When Zr₂BrCl₃ in P6̄m2 is calculated with r2SCAN+rVV10, the shortest Zr–Cl bond length is 2.61 angstrom and the shortest Zr–Br bond length is 2.72 angstrom.

We ran r2SCAN on CaNi₅Sb₃ in Cmcm and found that its CIE L* is 77, its a* (CIELAB colour) is 1, its b* is 13 and its CIELAB chroma C* is 13.